Simulation summary

clean (100)-oriented TiN surface, reaction [C2H5O]* + HfCl4 → Cl* + [C2H5O]HfCl3 at a full inhibitor layer of ethanol (bound by EtOH → C2H5O* + ½ H2; 6.7 per nm²), less one molecule per cell,, surface cell area 1.78 nm², p = 10 Pa
functional: transition-state theory on r²SCAN+rVV10
remark: not checked against measurements; from a constrained structure, not a true saddle; in the adsorbed product the ligand only bridges to the surface; the constraint may raise the top; the products lie above the transition state; with estimated vibrations
base-10 logarithm of the per-site net rate in s⁻¹ at 150 °C, assuming no competing reactions: 2.4
base-10 logarithm of the per-site net rate in s⁻¹ at 250 °C, assuming no competing reactions: 1.7
base-10 logarithm of the per-site net rate in s⁻¹ at 350 °C, assuming no competing reactions: 1.3

bare a-HfO<sub>2</sub>, bis(ethylcyclopentadienyl)ruthenium adsorbed, surface cell area 1.19 nm², p = 10 Pa
functional: transition-state theory on r²SCAN+rVV10
remark: crowded by its periodic images; one patch of a glass that a learned potential made
log10 θ<sub>eq</sub> of the intact molecule at 250 °C, neglecting reactions: -0.3

clean Ru(0001), reaction HfCl4 → HfCl3* + Cl* at a full inhibitor layer of imidazole (bound by imidazole → C3H3N2* + ½ H2; 4.4 per nm²), surface cell area 1.57 nm²
functional: r²SCAN+rVV10
remark: not checked against measurements; the inhibitors move aside, over an unknown barrier
adsorbed-product state energy with respect to the isolated reactants: -1.07 eV

clean W(110), reaction Hf(MeCp)2Me(OMe) → Hf(MeCp)2(OMe)* + Me* (Hf(MeCp)2Me(OMe) = methoxo(methyl)bis(methylcyclopentadienyl)hafnium) at a full inhibitor layer of aniline (bound by aniline → C6H6N* + ½ H2; 2.7 per nm²), less one molecule per cell,, surface cell area 1.48 nm², p = 10 Pa
functional: transition-state theory on optB88-vdW//r²SCAN+rVV10
remark: not checked against measurements; a lower path may exist; an unconfirmed saddle; with estimated vibrations
Arrhenius activation energy of the reaction from the adsorbed state at 250 °C: 0.93 eV
log10(k/s⁻¹) from the adsorbed state at 250 °C: 0.8
log10 of forward reaction events per site per second at 250 °C, disregarding the reverse reaction: -2.7